formula  functional  remark  log10 of the HPL rate constant k∞ in s⁻¹ at 200 °C  log10 of the HPL rate constant k∞ in s⁻¹ at 300 °C  log10 of the HPL rate constant k∞ in s⁻¹ at 400 °C
gas-phase reaction V(NiPr2)4 → VH(NiPr2)3 + iPrN=CMe2  transition-state theory on ωB97M(2)//PBE0-D3(BJ)  not checked against measurements  -9.3  -5.4  -2.6
the gas-phase reaction ZrCl3(OEt) → ZrHCl3 + MeCHO  transition-state theory on ωB97M(2)//PBE0-D3(BJ)  not checked against measurements; the saddle lies below the separated products  -11.8  -6.6  -3.6
gas-phase reaction In(NEt2)3 → In(NHEt)(NEt2)2 + C2H4  transition-state theory on r2SCAN-D4//PBE0-D3(BJ)  not checked against measurements  -12.6  -8.0  -4.8
gas-phase reaction GeH3(iBu) → GeH4 + Me2C=CH2  transition-state theory on ωB97M(2)//PBE0-D3(BJ)  not checked against measurements  -28.9  -21.5  -16.3
gas-phase reaction Zr(iPr)Cl3 → ZrHCl3 + propene  transition-state theory on CCSD(T)//PBE0-D3(BJ)  not checked against measurements; the saddle lies below the separated products  -0.6  1.8  3.5
gas-phase reaction BiH2(NHtBu) → BiH + tBuNH2  transition-state theory on PBE0-D3(BJ)  not checked against measurements; the products need a change of spin  -1.9  0.8  2.6
the gas-phase reaction Nb(OiPr)5 → NbH(OiPr)4 + Me2CO  transition-state theory on r2SCAN-D4//PBE0-D3(BJ)  not checked against measurements; the saddle lies below the separated products  -4.1  -1.1  1.0
gas-phase reaction Se(OiPr)2 → Se(OH)(OiPr) + propene  transition-state theory on PBE0-D3(BJ)  not checked against measurements  -10.7  -6.3  -3.3
gas-phase reaction GaH2(NiPr2) → GaH3 + iPrN=CMe2  transition-state theory on ωB97M-V//PBE0-D3(BJ)  not checked against measurements  -1.8  0.9  2.7
gas-phase reaction B(nPr)Cl2 → BHCl2 + propene  transition-state theory on CCSD(T)//PBE0-D3(BJ)  not checked against measurements  -5.4  -2.2  0.1
gas-phase reaction GaEt → GaH + C2H4  transition-state theory on PBE0-D3(BJ)  not checked against measurements; the saddle lies below the separated products  2.0  4.2  5.5
gas-phase reaction AlCl2(OtBu) → AlCl2(OH) + Me2C=CH2  transition-state theory on PBE0-D3(BJ)  not checked against measurements  -11.4  -7.0  -3.8
gas-phase reaction As(OtBu)3 → As(OH)(OtBu)2 + Me2C=CH2  transition-state theory on r2SCAN-D4//PBE0-D3(BJ)  not checked against measurements  -7.4  -3.6  -1.0
gas-phase reaction Ga(tBu)3 → GaH(tBu)2 + Me2C=CH2  transition-state theory on PBE0-D3(BJ)  not checked against measurements  -2.1  0.6  2.6
the gas-phase reaction AlCl2(NEt2) → AlHCl2 + EtN=CHMe  transition-state theory on ωB97M-V//PBE0-D3(BJ)  not checked against measurements; the saddle lies below the separated products  -2.7  0.1  2.1
gas-phase reaction TaO(OiPr)3 → Ta(O)H(OiPr)2 + Me2CO  transition-state theory on ωB97M-V//PBE0-D3(BJ)  not checked against measurements; the saddle lies below the separated products  -6.2  -2.6  -0.1
gas-phase reaction InH2(NCO) → InH + HNCO  transition-state theory on ωB97M(2)//PBE0-D3(BJ)  not checked against measurements  -9.6  -5.6  -2.7
gas-phase reaction Si(NHMe)(OMe)3 → SiH(OMe)3 + HN=CH2  transition-state theory on r2SCAN-D4//PBE0-D3(BJ)  not checked against measurements  -22.7  -16.6  -12.2
gas-phase reaction Se(OiPr)2 → SeH(OiPr) + Me2CO  transition-state theory on PBE0-D3(BJ)  not checked against measurements  -10.1  -6.0  -3.1
gas-phase reaction BiH2(OMe) → BiH3 + HCHO  transition-state theory on PBE0-D3(BJ)  not checked against measurements  -9.6  -5.6  -2.8
gas-phase reaction Bi(NEtMe)3 → BiH(NEtMe)2 + MeN=CHMe  transition-state theory on r2SCAN-D4//PBE0-D3(BJ)  not checked against measurements  -5.3  -2.0  0.3
gas-phase reaction Ti(OMe)3(OiPr) → TiH(OMe)3 + Me2CO  transition-state theory on ωB97M(2)//PBE0-D3(BJ)  not checked against measurements; the saddle lies below the separated products  -8.4  -4.6  -1.9
gas-phase reaction ZnMe(NEtMe) → ZnMe(NHMe) + C2H4  transition-state theory on r2SCAN-D4//PBE0-D3(BJ)  not checked against measurements  -14.9  -10.0  -6.5
gas-phase reaction SnH3(SH) → SnH2 + H2S  transition-state theory on r2SCAN-D4//PBE0-D3(BJ)  not checked against measurements  -4.6  -1.4  0.8